Computed values

Q: What does r²SCAN give for thallium magnesium manganese oxide (Tl<sub>2</sub>MgMnO<sub>6</sub>) (R3, #146)?
A: The Weiss temperature θ<sub>W</sub> is -84 K.

Task: estimate the r²SCAN result for Cu12GaAl3 (P4/mmm).
Answer: N(E<sub>F</sub>) 0.29 per eV per atom

Task: estimate the r²SCAN shifted to the HSE06 gap result for lithium manganese phosphide (LiMnP) (P4/nmm, #129).
Answer: refractive index at 589 nm (E ⊥ c) 3.97 and index of refraction for c-polarized light (589 nm) 3.41

Q: What does r²SCAN give for Sc2RhPt9 (P4/mmm)?
A: The d<sub>NN</sub>(Pt–Pt) is 2.78 angstrom, the minimum Rh–Pt interatomic distance is 2.78 angstrom and the minimum Sc–Pt interatomic distance is 2.80 angstrom.

Q: What does r²SCAN give for potassium titanium fluoride (K<sub>2</sub>TiF<sub>6</sub>) (Fm-3m, #225)?
A: The average net Bader charge per K atom is 0.92 e, the average net Bader charge per Ti atom is 2.51 e and the average net Bader charge per F atom is -0.72 e.

Task: estimate the r²SCAN+rVV10 result for KGaBr4 (R3c).
Answer: Pugh's ductility index (B/G) 3.49, compressional wave velocity 2.08 km/s, transverse acoustic velocity 0.95 km/s, average sound velocity 1.07 km/s, Debye temperature (Θ<sub>D</sub>) 99 K and minimum lattice thermal conductivity 0.21 W m⁻¹ K⁻¹

Task: estimate the r²SCAN result for CeIn2WO8 (Cmmm).
Answer: minimum W–O interatomic distance 1.91 angstrom, minimum Ce–O interatomic distance 2.11 angstrom and minimum In–O interatomic distance 2.16 angstrom

Task: estimate the r²SCAN result for La2Rh3GaGe4 (P-4m2).
Answer: volume 19 Å^3/atom

Q: What does r²SCAN give for AgNO<sub>3</sub> phase II?
A: The Pugh's ductility index (B/G) is 4.02, the compressional wave velocity is 3.24 km/s, the transverse acoustic velocity is 1.40 km/s, the average sound velocity is 1.58 km/s, the Debye temperature (Θ<sub>D</sub>) is 201 K and the minimum lattice thermal conductivity is 0.62 W m⁻¹ K⁻¹.

Q: What does r²SCAN give for the V-Ru-Pd compound V<sub>2</sub>RuPd<sub>6</sub> (C2/m, #12)?
A: The ρλ along the worst axis is 13.3 ×10⁻¹⁶ Ω m² and the spin polarization of the current is -1 %.

Q: What does r²SCAN+U give for strontium calcium iron oxide (SrCaFeO<sub>4</sub>) (I4mm, #107)?
A: The volume is 13 Å^3/atom.

Q: What does r²SCAN give for the Ti-Pt-Ga compound Ti<sub>3</sub>Pt<sub>2</sub>Ga<sub>3</sub> (P-62m, #189)?
A: The Ti 3d projected DOS at the Fermi level (states/eV per Ti atom) is 0.64, the Pt 5d projected DOS at the Fermi level (states/eV per Pt atom) is 0.23, the Ga 4s projected DOS at the Fermi level (states/eV per Ga atom) is 0.037 and the Ga 4p projected DOS at the Fermi level (states/eV per Ga atom) is 0.16.